Crystal; Space group; System; Functional; Remark; Result
Ti2CN; P3m1; neutral N monovacancy (V_N) (site 3 of 3), 48-atom simulation cell; MGGAC; -; electronic density of states near the Fermi level (within about 0.4 eV) 0.292 states/eV per atom
Ti2Mo2S5Se3; P3m1; neutral Mo monovacancy (V_Mo) (next to 3 S and 3 Se), 36-atom simulation cell; HSE06+D3(BJ); -; electronic density of states near the Fermi level (within about 0.4 eV) 0.239 states/eV per atom
V3Cu2; I4/mmm; (0 0 1) facet, film 13.7 angstroms in thickness; HSE06; -; electron work function 4.5 eV
AlSnS2; R-3m; (11-20) facet, film 3.5 angstroms in thickness; HSE06; doubtful: it includes the strain energy of another functional's geometry; specific surface energy 0.2 J m⁻²
NbIr; Pmma; Cu substituting for Nb (site 2 of 2), 1 in 12; AM05; -; electronic density of states near the Fermi level (within about 0.4 eV) 0.786 states/eV per atom
Na2Sb2SeS3; Pm; -; r2SCAN; -; calculated energy band gap 1.2 eV
3R β-CuCNS; R3m; substitutional Sb impurity at the C site (Sb_C), 1 out of 8; PBE0-1/3; -; "calculated ε(lowest unoccupied) − ε(highest occupied) 2.709 eV; total magnetic moment per cell 1 μ_B; maximum local spin moment 0.676 μ_B"
AgCuAl6; Fm-3m; substitutional Mn impurity at the Cu site (Mn_Cu), 1 out of 4; LDA; doubtful; spin polarization around the Fermi energy -3.63 %